DFT results

A nanosheet of 3R-MoSe₂ [R3m] (4-layer-thick film) was studied in HSE06@PBE (remark: doubtful), where its electron affinity equals 3.63 eV.
A (110) slab of NaC (sodium carbide) [I4₁/acd] (d_slab = 12.0 Å) was studied in HSE06@PBE, where its electron affinity equals 1.43 eV.